Computed values

Within HISS+SOC, LaCuZnGe2 [I-4m2] is found to have a calculated band gap of 0.0 eV.

Within PET-OMat-S (machine-learned potential), wurtzite AlP [P63mc] (-0.8% biaxial strain in the (0001) plane) is found to have an E$_{strain}$ of 1.630 meV atom⁻¹ and a mean in-plane stress σ$_∥$ (positive = tensile) of -1.574 GPa.

TaTiSi [I4/mmm] was studied in MACE-MPA-0 (machine-learned potential), where its min. optical phonon freq. at Γ (imag. as negative) equals 93.47 1/cm.

Within GGA-PBEsol, tetragonal MgGa$_2$GeN$_4$ [I$\bar{4}$2m] is found to have a volume of 12 A^3/atom.

orthorhombic Mg$_3$HfZr$_2$Ir$_3$In$_3$ [Imm2] was studied in GGA-PBEsol, where its aggregate shear-wave velocity V$_S$ equals 2.216 km s⁻¹ and its θ$_D$ from the mean sound velocity equals 284.9 K.

tetragonal Sn$_5$SSe$_4$ [I4/mmm] was studied in LC-ωPBE, where its calculated minimum vertical band gap equals 3.504 eV.

triclinic Ti$_2$Sn$_2$Te$_3$SSe$_4$ [P1] was studied in r²SCAN, where its density equals 4.447 g/cm^3, its mean distance to the closest neighbouring atom equals 2.451 Å, its lattice constant a equals 6.805 Å, its b lattice parameter equals 6.954 Å, its c-axis lattice parameter equals 8.644 Å and its average distance from S to its 2 nearest neighbors equals 2.355 Å.

hexagonal CsNaS [P$\bar{6}$m2] was studied in PET-OMAD-S (machine-learned potential), where its bulk modulus equals 21 GPa.

Within HLE16, hexagonal BiCuO$_2$ [P6$_3$/mmc] is found to have an average electron effective mass of 0.62 m0.

CdZnSi2Sb3P [P1] was studied in SevenNet-l3i5 (machine-learned potential), where its bulk modulus equals 47 GPa.

Within HSE06, trigonal FrK$_2$F$_3$ [P$\bar{3}$m1] (-1.2% [0001] uniaxial strain) is found to have a volume of 23 A^3/atom.

tetragonal Pt$_3$Cd [P4/mmm] (in the Pt$_3$Au lattice) was studied in r²SCAN, where its phonon-limited basal-plane resistivity at 300 K equals 10.45 uOhm cm, its phonon-limited electrical resistivity ρ$_c$ at 300 K equals 28.66 uOhm cm, its dimensionless electron–phonon coupling λ$_{el}$-ph equals 0.488 and its conduction-electron mean free path at 300 K equals 8.010 nm.

orthorhombic Nb$_3$Cr [Immm] was studied in GGA-PBEsol, where its bulk modulus equals 196 GPa.

rhombohedral GdScO$_2$ [R$\bar{3}$m] (at a pressure of 12 GPa) was studied in LDA+U+SOC, where its largest local spin magnetic moment μ$_{spin}$ equals 6.807 Bohr magnetons and its magnitude of the largest atomic orbital magnetic moment equals 0.015 Bohr magnetons.

monoclinic In$_2$TeS$_4$ [C2/m] (under biaxial strain of -0.75% in the (001) plane) was studied in GLLB-SC, where its calculated minimum vertical band gap equals 2.079 eV.

Within GGA-PBEsol, rhombohedral Ge$_3$Si$_5$ [R3m] (-1.6% [0001] uniaxial strain) is found to have an E$_{strain}$ of 2.794 meV atom⁻¹ and a uniaxial stress (+ tensile, − compressive) of -2.670 GPa.

Sn3Pb3Si4Ge2 [Cm] was studied in MACE-MPA-0 (machine-learned potential), where its bulk modulus equals 42 GPa.

Within r²SCAN, tetragonal Hf$_3$Nb$_5$Ru$_4$ [I4/mmm] (uniaxially strained by +2% along [001], zero transverse strain) is found to have an electronic density of states near the Fermi level (within about 0.4 eV) of 0.706 states/eV per atom, an E$_{strain}$ of 4.282 meV atom⁻¹ and a uniaxial stress (+ tensile, − compressive) of 4.165 GPa.

Within r²SCAN, rhombohedral La$_4$Mg$_3$Ga [R$\bar{3}$m] (at a pressure of 2 GPa) is found to have a lattice constant a of 5.446 Å, a c-axis lattice parameter of 26.75 Å, a density of 5.062 g/cm^3, a mean distance to the closest neighbouring atom of 3.265 Å, a shortest bond length from Ga to its first coordination sphere of 3.211 Å and a largest Ga–ligand distance in the first coordination shell of 3.298 Å.

Within GW (G₀W₀@HSE06), clausthalite (lead monoselenide) (+2.25% shear deformation between [110] and [001]) is found to have a calculated band gap of 0.8 eV. In experiments on unstrained PbSe (halite, Fm-3m), the band gap is 0.26 eV (298 K).

LiYSSe [R3m] was studied in PBEsol+D3(BJ)+SOC, where its min. optical phonon freq. at Γ (imag. as negative) equals 145.4 1/cm.

hexagonal MgTi$_5$ [P$\bar{6}$m2] (at a pressure of 5 GPa) was studied in PET-OMAD-S (machine-learned potential), where its min. optical phonon freq. at Γ (imag. as negative) equals 53.97 1/cm.

rhombohedral Bi$_2$S$_2$Se [R$\bar{3}$m] (-0.8% [1$\bar{1}$00] uniaxial strain) was studied in r2SCAN+D3(BJ), where its calculated band gap equals 1.1 eV.

monoclinic KAgZn$_3$O$_4$ [Cm] was studied in r²SCAN, where its volume equals 13 A^3/atom.

Within TASK, trigonal Ba$_3$O$_2$Se [P$\bar{3}$m1] is found to have an average electron effective mass of 0.49 m0.

orthorhombic Cu$_2$ZnHfS$_2$Te$_2$ [Fmm2] (at a pressure of 4 GPa) was studied in r2SCAN+SOC, where its volume equals 22 A^3/atom.

Ti2Co [I4/mmm] was studied in GGA-PBEsol, where its electronic density of states near the Fermi level (within about 0.2 eV) equals 0.884 states/eV per atom, its average band velocity magnitude at E$_F$ equals 2.743 10⁵ m/s, its near-E$_F$ spin polarization equals 5.40 % and its largest local spin magnetic moment μ$_{spin}$ equals 0.289 Bohr magnetons.

Within r²SCAN, triclinic BaAu$_2$SiTe$_3$Se [P1] (+1.6% [100] uniaxial strain) (remark: without LO-TO splitting) is found to have an ω$_{max}$(Γ) of 382 1/cm.

rhombohedral AgNa$_2$YCl$_6$ [R3] (in the KNa$_2$YCl$_6$ lattice) was studied in r²SCAN, where its min. optical phonon freq. at Γ (imag. as negative) equals 20.92 1/cm, its mean electronic dielectric constant ε$_∞$ equals 2.636, its direction-averaged n(0) equals 1.623 and its linear birefringence (e-ray index minus o-ray index) equals -0.103.

LuMoO4Br [P-1] (-1.6% uniaxial strain along [001]) was studied in HSE06, where its volume equals 17 A^3/atom.

AgInSSe [Cc] was studied in PET-OMAD-S (machine-learned potential), where its volume equals 25 A^3/atom.

Within LDA, trigonal CsLiHgF$_6$ [P312] is found to have an electronic density of states near the Fermi level (within about 0.2 eV) of 1.059 states/eV per atom.